Simulation summary

With HSE06 hybrid DFT, we obtain for a rhenium atom occupying a hafnium lattice site in monoclinic hafnium oxide (No. 14) (remark: spin-orbit coupling matters here, and is left out; less sure for a partly filled d or f shell; the host's gap may be too narrow) a charge-state transition level (1−/4−) referenced to the VBM of 5.02 eV and a charge-state transition level (1−/4−) under the CBM of 0.70 eV.
Calculations on the reaction Rh(C2H4)2(Cp)* → Rh(cyclo[CCHCHCHCH])(C2H4)2* + H* on Rh(211) precovered with 7.9 O per nm² (1.78 nm² cell) with r2SCAN+rVV10//rev-vdW-DF2 (remark: the same calculation in rev-vdW-DF2 missed its lab check on clean surfaces' barriers; the barrier may be too high, as the path starts above the reactants' lowest state; the slab's lower magnetic state isn't used) yield a transition-state energy relative to the gas-phase reactant of -0.62 eV.
With DFT (PBEsol), we obtain for lanthanum- and antimony-doped TiO<sub>2</sub> anatase (1 La and 1 Sb in place of titanium in 16 formula units) (lowest arrangement found, stress-free, space group P1, the ideal anatase cell's axes a ≤ b, single domain at 0 K and fixed strain) (remark: the same calculation in r2SCAN+rVV10 missed its lab check; functionals give different space groups; seems to include a switch that may be irreversible; the cell is polar, so this may be a frozen ferroelectric's response) a large-signal ε<sub>r</sub> (E ∥ b, ±1 MV/cm) of 81.3, a field-induced polarization at 1 MV/cm along the b axis, for the stiffer field polarity of 5.16 μC cm⁻², an energy stored per unit volume in a 1 MV/cm field along the stiffer of the ±b directions of 2.55 J/cm³, a field-induced polarization at 1 MV/cm along b in the softer sense of 9.06 μC cm⁻² and an energy stored per unit volume in a 1 MV/cm field along the softer of the ±b directions of 2.95 J/cm³.
With RPBE//r2SCAN+rVV10, we obtain for the etch step (*Si)GeF3 → *SiF + GeF2(g) (GeF2 leaving; once the site has reacted with 2 F2; Ge in place of the reacting Si atom) on Si(100) 2×1 with both atoms of every dimer bearing one F (1.18 nm² cell) (remark: r2SCAN+rVV10 missed its lab check on desorption) a net reaction energy after product desorption of -0.67 eV.